{"formula": "ordered W0.5Mo0.5Te2", "sg": "P-6m2", "xc": "PBEsol+D3(BJ)", "electron band mass [mₑ]": 0.36}